First-principles data

Within rSCAN, Na8TeSeO10 (space group P1, No. 1) (remark: doubtful: it includes the strain energy of another functional's geometry) is found to have an E_form of -1.56 eV per atom. Mo3Se4 (space group R-3m, No. 166) was studied in PBE+D3(BJ), where its E_form equals -0.21 eV per atom. Zn2Hg2S3Se (space group Pmm2, No. 25) was studied in DFT (PBE), where its E_form equals -0.44 eV per atom. Cs4TeSe5 (space group Cm, No. 8) was studied in MACE-MPA-0 (machine-learned potential), where its E_form equals -0.86 eV per atom. Within MACE-MPA-0 (machine-learned potential), ScMo2Ga4 (space group I4/mmm, No. 139) is found to have an E_form of -0.31 eV per atom. Experimentally, TiO2 (P42/mnm) has a formation enthalpy of -944 kJ/mol (rutile, 298 K). rutile TiO2 (space group P42/mnm, No. 136) was studied in r2SCAN meta-GGA (remark: doubtful: it includes the strain energy of another functional's geometry), where its E_form equals -3.36 eV per atom. Sn2Ge3 (space group Cm, No. 8) was studied in DFT (PBEsol), where its E_form equals 0.03 eV per atom. Within BLYP, TaNb4VN6 (space group P-6, No. 174) is found to have an E_form of -1.28 eV per atom. A 2D sheet of In4Se3S (space group Cm, No. 8) (1L nanosheet) was studied in r2SCAN+D3(BJ), where its E_form equals -0.63 eV per atom. Within PET-OMat-S (machine-learned potential), HfTiSi4 (space group P2/c, No. 13) is found to have an E_form of -0.50 eV per atom. Within revPBE, HfTiH2 (space group Pm, No. 6) (remark: doubtful: it includes the strain energy of another functional's geometry) is found to have an E_form of -0.29 eV per atom. Within PET-OMat-S (machine-learned potential), MnRh (space group Pm-3m) is found to have an E_form of -0.22 eV per atom. Al4AsPSb2 (space group Pm, No. 6) was studied in DFT (PBE), where its E_form equals -0.32 eV per atom. Within PET-MAD-S 1.6 (machine-learned potential), BaHfZn2 (space group P4/mmm, No. 123) is found to have an E_form of -0.08 eV per atom. NbCr2Ga (space group Ama2, No. 40) was studied in DFT (PBEsol), where its E_form equals -0.05 eV per atom. Within PET-OMat-S (machine-learned potential), C1b NiMnSb is found to have an E_form of -0.21 eV per atom.